Crystal  Symmetry  Case  Method  Result
As1 Se2 Te1  P1, #1  -  HSE06, on optB86b-vdW's cells  HSE06 bandgap shift ΔE<sub>g</sub> for +1% in-plane strain -19 meV
anti-Ruddlesden–Popper Ca<sub>4</sub>As<sub>2</sub>O  I4/mmm, #139  -  r2SCAN+rVV10  magnetic moment 0.00 μ_B/atom
antiperovskite Y3TlC  Pm-3m  (100) surface  r2SCAN  E<sub>surf</sub> 1.24 J m⁻²
Hg1 S1 Se1 Zn1  R3m, #160  -  AMSET (on r2SCAN's bands)  μ<sub>e</sub> in the photovoltaic cell 588.1 cm²/Vs; hole mobility (μ<sub>h</sub>) of the cell's absorber 22.3 cm²/Vs
Be2 Mg1 Te3  Cmc2<sub>1</sub>, #36  -  the RPA on formation and cohesion (on r2SCAN's orbitals)  RPA energy of formation ΔE<sub>f</sub> -0.71 eV/atom; E<sub>coh</sub> (RPA) 3.11 eV/atom
Er3 Fe2 Si3(010) surface  Cmcm, #63  no spin  PBEsol  E<sub>vac</sub> − E<sub>F</sub> 2.91 eV
Ge3TeSe2  P-3m1  -  r2SCAN+rVV10  E<sub>form</sub> -0.16 eV/atom
Ba2 Ga1 Ge1 N1  P2<sub>1</sub>/m, #11  -  r2SCAN  calculated minimum direct band gap 0.52 eV